DFT results

An O atom (bonded to 3 Ga; 2.08 Å from the defect) at an O vacancy (charge +2; the missing O was bonded to 3 Ga; nearest metals Ga at 2.4 Å, Ga at 2.7 Å, Ga at 2.8 Å, Ga at 3.0 Å and Ga at 3.0 Å) in amorphous Ga2O3 (a-Ga2O3) was studied in HSE06 on r²SCAN geometries (remark: such values missed their lab check; a learned potential made the glass), where its ¹⁷O C_Q equals 6.40 MHz.